Q: What does Boltzmann equation in PBEsol give for ZnGeAsP (I2₁2₁2₁) (temperature: 300)?
A: The mean lattice thermal conductivity at 300 K by the Boltzmann equation in PBEsol is 20.21 W/(m K), the lattice thermal conductivity in its worst direction at 300 K by the Boltzmann equation in PBEsol is 19.43 W/(m K), the ratio of the best direction's lattice thermal conductivity to the worst's at 300 K by the Boltzmann equation in PBEsol is 1.10, the mean width of the phonons, as a share of their frequency, at 300 K by the Boltzmann equation in PBEsol is 0.80 % and the share of the lattice thermal conductivity that is tunnelling between modes at 300 K by the Boltzmann equation in PBEsol is 1.00 %.